When TlCoCl₃ (thallium cobalt trichloride) (space group P6₃/mmc, hexagonal) (AFM ↑↓↑↓) is calculated with AM05, the largest spin moment on one atom is 2.275 μB and the energy relative to the parallel start is 120.0 meV per Co atom.
We ran DFT-HSE06 on PbFe4As10O22 (space group P-1) (remark: not the ground state) and found that its largest spin moment on one atom is 4.205 μB.
We ran DFT-PBEsol on Ti₃Pd₅ (space group P4/mmm, tetragonal) ([100] axis strained uniaxially by -1.2%) and found that its computed band gap is 0.00 eV.
When RbAlS₂ (space group Immm, orthorhombic) is calculated with DFT (LDA), the formation energy is -1.37 eV per atom.
We ran vdW-DF2 on HfNi2Si2 (space group I4/mmm) (+1.5% uniaxial strain along [100], other dimensions held) and found that its density of states within about 0.2 eV of the Fermi level is 0.532 states/eV per atom, its energy relative to the unstrained cell is 2.013 meV/atom and its uniaxial stress, positive in tension is 3.062 GPa.
We ran optB88-vdW on Ca₂Au₅Al₂ (space group P4/mmm, tetragonal) (remark: doubtful: it includes the strain energy of another functional's geometry) and found that its formation energy is -0.66 eV per atom.
We ran r2SCAN+rVV10 on GeClBr (space group C2/m, monoclinic) (under an applied pressure of 6 GPa) and found that its volume is 23.3 Å³ per atom.
When Be2Ge2P3Bi (space group C2) is calculated with DFT-r2SCAN, the transverse speed of sound in a polycrystal is 3.417 km/s and the elastic Debye temperature is 416.1 K.